H/Si(100)-(2×1) (1 ML, one H per dimer atom), Mn atom (in C5H5Mn; bonded to 5 C, and to Si of the surface) of the adsorbed product of the step Si-H* + MnCp2 → Si-Mn(C5H5)* + CpH, θ = 0.85 nm⁻² | PBEsol ΔSCF on r2SCAN+rVV10 geometries (remark: not checked against measurements; the product may have lower forms; less sure, as electrons probably drifted into a level that the hole pulls down; about the mean of a spin-split line; less sure for a transition metal in a compound) | core-level Mn 2p3/2 binding-energy shift (relative to Mn bonded to 8 C in gaseous Mn(MeCp)(CO)3): -1.05 eV